DFT results

1. Rh(111) (clean surface), surface Rh atom (bonded to 9 Rh, and to C of the adsorbate; 0.1 Å above the adsorbate-free surface's top heavy atom; one of 2 alike) beside reacted CH2 (split into CH (on Rh) and H (on Rh)), adsorbed at an areal density of 1.01/nm²: r²SCAN+rVV10 (remark: other products may be lower) shortest bond length Rh-Rh 2.62 Å, longest bond length Rh-Rh 2.78 Å, bond length Rh-C (to the adsorbate) 1.96 Å